Simulation summary

Crystal, Space group, Method, Shear modulus μ [GPa], Modulus of elasticity in tension [GPa]
Y4NiGe8, Pmm2, r2SCAN, 53, 131
chalcopyrite CuBSe2, -, PBEsol, 53, 136
cubic Ni2TaGa, Fm-3m, r2SCAN, 52, 144
BaPb, Cmcm, r2SCAN, 15, 39